Simulation summary

With r2SCAN, we obtain for the neutral point defect V_Sn in aluminum tin oxide Al2SnO5 (Cmcm, No. 63) (calculated in a cell of 48 atoms) (remark: doubtful: two programs disagree under PBEsol) a total spin moment per cell of 4 μB and a largest local spin magnetic moment μ_spin of 0.816 μB.

Calculations on a neutral F vacancy (3-fold site) in cotunnite-type MnF2 (Pnma) (24-atom cell) with PBEsol (remark: not the ground state) yield a total spin moment per cell of 39.03 μB and a largest local spin magnetic moment μ_spin of 4.393 μB.

Calculations on the point defect Ni_Co in tetragonal Ba2CoSi2O7 (1 in every 4 substituted) with r2SCAN+rVV10 yield a total spin moment per cell of 11 μB and a largest local spin magnetic moment μ_spin of 2.573 μB.

Calculations on the point defect Pb_As (site 4 of 6) in barium arsenide BaAs2 (Pc, No. 7) (1 in every 24 substituted) with PBEsol (remark: doubtful) yield a total spin moment per cell of 0.291 μB and a largest local spin magnetic moment μ_spin of 0.032 μB.

Calculations on the point defect Cd_In in ordered In0.5Ga0.5F3 (R-3, No. 148) (1 in every 4 substituted) with optB88-vdW yield a total spin moment per cell of 1 μB and a largest local spin magnetic moment μ_spin of 0.115 μB.

Calculations on the point defect S_Br (2-fold site) in thallium lead bromide TlPbBr3 (Cmcm, No. 63) (1 in every 18 substituted) with BLYP yield a total spin moment per cell of 1 μB and a largest local spin magnetic moment μ_spin of 0.331 μB.

With rMS-RPBEl, we obtain for the point defect N_O (next to 2 Al and 2 Ga) in copper gallium aluminum oxide CuGa3Al2O8 (Imm2, No. 44) (1 in every 16 substituted) a total spin moment per cell of 1 μB and a largest local spin magnetic moment μ_spin of 0.407 μB.

With r2SCAN, we obtain for the point defect Ge_W in 2H-tungsten(IV) telluride (P6_3/mmc, No. 194) (1 in every 8 substituted) (remark: doubtful: the moment doesn't fit the electron count, so bands are partly filled on this k-mesh) a total spin moment per cell of 1.548 μB and a largest local spin magnetic moment μ_spin of 0.303 μB.

With HSE06, we obtain for the point defect Ti_Ru (site 1 of 3) in high-temperature Ru2Ge3 (1 in every 16 substituted) (remark: doubtful: the moment doesn't fit the electron count, so bands are partly filled on this k-mesh) a total spin moment per cell of 1.501 μB and a largest local spin magnetic moment μ_spin of 0.638 μB.

Calculations on the point defect Cu_Zn in magnesium thallium zinc fluoride MgTl2ZnF6 (Fm-3m, No. 225) (1 in every 4 substituted) with r2SCAN yield a total spin moment per cell of 1 μB and a largest local spin magnetic moment μ_spin of 0.804 μB.

Calculations on a neutral Pd vacancy in PdSnSe3 (C2/m) (30-atom cell) with PBEsol yield a total spin moment per cell of 0.000 μB and a largest local spin magnetic moment μ_spin of 0.000 μB.

Calculations on the point defect Ni_Cd in cinnabar cadmium(II) telluride (P3_121, No. 152) (x_Ni = 8.33%) with HSE06 (remark: doubtful) yield a total spin moment per cell of 2 μB and a largest local spin magnetic moment μ_spin of 1.545 μB.